[vdW-DF3-opt2] Cs2NaP (P6_3/mmc, #194): hole mass (harmonic mean over directions) = 2.337 m_e, shear modulus (Hill average) = 7.00 GPa, Young's modulus (Hill average) = 17.55 GPa, elastic constant C11 = 28.59 GPa, elastic constant C12 = 11.27 GPa
[r²SCAN+rVV10] Co3NiGe4 (C2/m, #12): energy of formation = -0.1 eV/atom
[rev-vdW-DF2] CaS2C2O6F6 (R-3), -2.4% biaxial strain in the (0001) plane (remark: doubtful): hole mass (harmonic mean over directions) = 4.624 m_e
[r²SCAN+rVV10] Rb2FeSe2 (Ibam, #72): computed band gap = 1.2 eV
[DFT-PBEsol] Nb2MoAl (Fm-3m, #225): volume = 16 Å³/atom
[SCAN+rVV10] In2Si2O7 (Fd-3m, #227), at 5 gigapascals: hole mass (harmonic mean over directions) = 1.584 m_e
[DFT-r2SCAN] SnGe3O8 (C2/m, #12), -2% axial strain in the [100] direction: mean electron mass = 0.24 m_e
[DFT-PBEsol] SrTa2O6 (C2/m, #12), +0.5% biaxial strain parallel to (100): mean electron mass = 1.11 m_e
[r²SCAN+D3(BJ)] CSe2 (Pnma): volume = 29 Å³/atom
[r²SCAN+D3(BJ)] monoclinic benzene (C6H6) (P2_1/c, #14), +3% biaxial strain parallel to (001): energy relative to the unstrained cell = 0.609 meV/atom, mean in-plane stress, positive in tension = 0.346 GPa
[PET-OMat-S (machine-learned potential)] MgCd3STe3 (R3m, #160): elastic constant C44 = 11.52 GPa, Poisson's ratio (Hill average) = 0.338, longitudinal speed of sound in a polycrystal = 3.372 km/s, transverse speed of sound in a polycrystal = 1.667 km/s, elastic Debye temperature = 173.3 K
[DFT-PBEsol] SrCu (P6_3/mmc, #194): density of states within about 0.2 eV of the Fermi level = 0.571 states/eV per atom, shear modulus (Hill average) = 12.74 GPa, Young's modulus (Hill average) = 32.93 GPa, elastic constant C11 = 59.65 GPa, elastic constant C12 = 24.78 GPa, elastic constant C13 = 10.82 GPa
[AM05] Hf4CO (Imma, #74) (remark: doubtful: it includes the strain energy of another functional's geometry): energy relative to the Cmmm structure = 61.57 meV/atom
[rSCAN] Ti3Co3Si2Ge (P-6) (remark: doubtful: it includes the strain energy of another functional's geometry): energy of formation = -0.7 eV/atom
[WC] TlYbBr3 (Pm-3m, #221): volume = 35 Å³/atom
[r²SCAN+rVV10] Mn3Al2Si (Cmmm, #65): energy of formation = -0.3 eV/atom
[DFT-PBEsol] Pb4CdS3Se2 (R3m): energy of formation = -0.5 eV/atom
[DFT-HSE06] Y2AsPO6 (R3m, #160), cell parameters taken from Sc2AsPO6: computed band gap = 5.1 eV
[MACE-MPA-0 (machine-learned potential)] HfSc2Pt2Ag3 (Amm2, #38), at 10 gigapascals: volume = 18 Å³/atom
[PET-OMat-S (machine-learned potential)] ScAgCuAl (F-43m): lowest optical phonon at the zone centre (negative if imaginary) = 102.0 cm⁻¹
[PET-MAD-S 1.6 (machine-learned potential)] TaHfW4 (C2/m, #12): volume = 17 Å³/atom
[LDA+U] C14H24N2NiO15P4 (C2/c), at 2 GPa: computed band gap = 3.0 eV
[DFT-r2SCAN] Ba4AgAuO6 (Cmcm), at 10 GPa: longest distance from O to its first shell of neighbours = 2.097 Å, change in volume = -9.891 %
[MACE-MPA-0 (machine-learned potential)] Sr2SnGeO6 (C2/m, #12): volume = 13 Å³/atom